Calculated properties

Nb$_2$MnB$_2$ [P4/mbm] by r2SCAN meta-GGA => maximum local magnetic moment 2.33 μB, saturation magnetization 0.00 T, abs(P(E$_F$)) 0.00 %, FM stabilisation energy against the most favourable competing order -14 meV per magnetic atom
Ti$_4$Ir$_3$ [I4/mmm] by r2SCAN meta-GGA (remark: the magnetic order is undecided) => maximum local magnetic moment 0.17 μB, saturation magnetization 0.07 T, abs(P(E$_F$)) 16 %, FM stabilisation energy against the most favourable competing order 1 meV per magnetic atom
Cu$_2$MoO$_5$ [C2/m] by r2SCAN meta-GGA => maximum local magnetic moment 0.63 μB, saturation magnetization 0.00 T, FM stabilisation energy against the most favourable competing order -13 meV per magnetic atom
Ni$_2$Si(P$_2$O$_7$)$_2$ [C2/c] by r2SCAN+U => maximum local magnetic moment 1.73 μB, saturation magnetization 0.00 T, FM stabilisation energy against the most favourable competing order -1 meV per magnetic atom
CoNiPt$_2$ [P4/mmm] by r2SCAN meta-GGA => maximum local magnetic moment 2.19 μB, saturation magnetization 0.82 T, abs(P(E$_F$)) 68 %, FM stabilisation energy against the most favourable competing order 34 meV per magnetic atom
Gd$_2$Cu$_2$Sn [P4/mbm] by r2SCAN meta-GGA => maximum local magnetic moment 7.24 μB, saturation magnetization 1.69 T, abs(P(E$_F$)) 3 %, FM stabilisation energy against the most favourable competing order 24 meV per magnetic atom
double perovskite Ba$_2$NiWO$_6$ by r2SCAN meta-GGA => maximum local magnetic moment 1.68 μB, saturation magnetization 0.00 T, FM stabilisation energy against the most favourable competing order -21 meV per magnetic atom [expt.: ordered moment 2.3 μB (perovskite, for Ni, neutron diffraction)]
V$_2$SiO$_5$ [P-1] by r2SCAN meta-GGA (remark: the magnetic order is undecided) => maximum local magnetic moment 1.47 μB, saturation magnetization 0.00 T, FM stabilisation energy against the most favourable competing order -33 meV per magnetic atom
Mg$_2$FeIr$_5$B$_2$ [P4/mbm] by r2SCAN meta-GGA => maximum local magnetic moment 3.26 μB, saturation magnetization 0.00 T, abs(P(E$_F$)) 0.00 %, FM stabilisation energy against the most favourable competing order -26 meV per magnetic atom
LiTi$_3$O$_6$ [C2/m] by r2SCAN meta-GGA (remark: the magnetic order is undecided) => maximum local magnetic moment 0.29 μB, saturation magnetization 0.05 T, abs(P(E$_F$)) 27 %, FM stabilisation energy against the most favourable competing order 1 meV per magnetic atom
MgCoZn [Imma] by r2SCAN meta-GGA => maximum local magnetic moment 1.53 μB, saturation magnetization 0.00 T, abs(P(E$_F$)) 0.00 %, FM stabilisation energy against the most favourable competing order -5 meV per magnetic atom
FeOsSi$_2$ [P2$_1$] by r2SCAN meta-GGA => maximum local magnetic moment 2.00 μB, saturation magnetization 0.47 T, abs(P(E$_F$)) 83 %, FM stabilisation energy against the most favourable competing order 17 meV per magnetic atom
ZrTiPd [Amm2] by r2SCAN meta-GGA (remark: the magnetic order is undecided) => maximum local magnetic moment 0.37 μB, saturation magnetization 0.06 T, abs(P(E$_F$)) 2 %, FM stabilisation energy against the most favourable competing order 1 meV per magnetic atom
La$_2$IrO$_6$ [P2$_1$/c] by r2SCAN meta-GGA => maximum local magnetic moment 1.12 μB, saturation magnetization 0.00 T, FM stabilisation energy against the most favourable competing order -21 meV per magnetic atom
Ag$_6$(TeO$_6$)(O$_2$) [P-1] by r2SCANh => maximum local magnetic moment 0.55 μB, saturation magnetization 0.00 T, FM stabilisation energy against the most favourable competing order -1 meV per magnetic atom
MnPt$_5$ [P4/mmm] by r2SCAN meta-GGA => maximum local magnetic moment 4.09 μB, saturation magnetization 0.00 T, abs(P(E$_F$)) 0.00 %, FM stabilisation energy against the most favourable competing order -21 meV per magnetic atom